Crystal & Case & Method & Remark & min. Ti-Cu interatomic distance, d$_{min}$ [Å] & Ti solute Bader net charge [e] & Additional expansion perpendicular to the boundary plane vs. the clean boundary [Å] \\
\hline
Ti impurity in the coherent twin boundary (Σ3 [1-10](111) symmetric tilt) of FCC Cu & substitutional solute on the Cu site, 3.01 atoms nm⁻² & DFT-r2SCAN & the solute's site lies off the boundary plane & 2.53 & 1.37 & 0.09 \\